DFT results

Within DFT (r2SCAN), the (0001) surface of Sn2O3 [R-3] is found to have an ionization potential of 5.7 eV.

Within r2SCAN+rVV10, the (010) surface of Zn3SeS2 [Cc] is found to have an ionization potential of 6.2 eV.

Within DFT (r2SCAN), the (100) facet of GaMo4Se4S4 [F-43m] is found to have an ionization potential of 5.3 eV.

Within DFT (r2SCAN), the (010) facet of ZnInGeAs3 [Cm] is found to have an ionization potential of 5.1 eV.

Within DFT (r2SCAN), the (11-20) facet of ordered Cd0.8Zn0.2S [R3m] is found to have an ionization potential of 6.2 eV.

The (110) facet of AgMg2InS4 [Pmn2_1] was studied in r2SCAN+rVV10, where its ionization potential equals 6.2 eV.

Within DFT (r2SCAN), the (010) facet of GaTiTaO6 [Pna2_1] is found to have an ionization potential of 7.7 eV.

The (102) facet of ordered Mg0.25Hg0.25Zn0.5O [I-42m] was studied in DFT (r2SCAN), where its ionization potential equals 5.9 eV.

The (100) surface of Na2SiOS2 [Cmc21] was studied in r2SCAN+rVV10, where its ionization potential equals 5.4 eV.

Within r2SCAN+rVV10, the (010) facet of BaAg2SnS4 [I222] is found to have an ionization potential of 5.6 eV.

The (010) facet of β-LiGaO2 was studied in DFT (r2SCAN), where its ionization potential equals 6.6 eV.

The (21-31) facet of Be2SiO4 [R-3] was studied in DFT (r2SCAN), where its ionization potential equals 7.7 eV.

Within DFT (r2SCAN), the (101) facet of NaZn2GaSe4 [I-42m] is found to have an ionization potential of 5.3 eV.

Within r2SCAN+rVV10, the (100) facet of SrCaSn [Pnma] is found to have an ionization potential of 2.4 eV.

The (010) facet of monoclinic InTaO4 was studied in DFT (r2SCAN), where its ionization potential equals 7.3 eV.

The (001) facet of CuHg2InS4 [I-42m] was studied in DFT (r2SCAN), where its ionization potential equals 5.1 eV.